- SrZnMn(PO4)2 (space group P-1): r2SCAN+U upper limit of the phonon spectrum 1176 1/cm, frequency of the uppermost LO branch as q → 0 1175 1/cm, centroid of the phonon DOS 444 1/cm, ΘD from the first moment of the phonon DOS 852 K, largest phonon band gap 277 1/cm, phonon zero-point energy EZP 82.6 meV/atom
- Ba2BiSbO6 (space group R-3): DFT-r2SCAN upper limit of the phonon spectrum 687 1/cm, centroid of the phonon DOS 257 1/cm, ΘD from the first moment of the phonon DOS 494 K, largest phonon band gap 58 1/cm, phonon zero-point energy EZP 47.9 meV/atom, specific heat cv at 298 K 0.303 J/g·K
- MgSn4Te5 (space group R-3m): r2SCAN+rVV10 (remark: may be too low, without LO-TO splitting) upper limit of the phonon spectrum 222 1/cm
- AgInSe2 (space group R-3m): DFT-r2SCAN (remark: may be too low, without LO-TO splitting) upper limit of the phonon spectrum 202 1/cm
- Tl3VO4 (space group Imm2): DFT-r2SCAN upper limit of the phonon spectrum 845 1/cm, frequency of the uppermost LO branch as q → 0 845 1/cm, centroid of the phonon DOS 248 1/cm, ΘD from the first moment of the phonon DOS 477 K, largest phonon band gap 350 1/cm, phonon zero-point energy EZP 46.2 meV/atom
- kieserite-type NiSeO4·H2O: r2SCAN+U upper limit of the phonon spectrum 3313 1/cm, frequency of the uppermost LO branch as q → 0 3311 1/cm, centroid of the phonon DOS 696 1/cm, ΘD from the first moment of the phonon DOS 1336 K, largest phonon band gap 1577 1/cm, phonon zero-point energy EZP 129.5 meV/atom
- Hg2WO4 (space group C2/c): r2SCAN+rVV10 upper limit of the phonon spectrum 921 1/cm, frequency of the uppermost LO branch as q → 0 919 1/cm, centroid of the phonon DOS 306 1/cm, ΘD from the first moment of the phonon DOS 587 K, largest phonon band gap 74 1/cm, phonon zero-point energy EZP 56.9 meV/atom
- VMo2Se2S4 (space group P3m1): r2SCAN+rVV10 (remark: has imaginary modes; may be too low, without LO-TO splitting) upper limit of the phonon spectrum 465 1/cm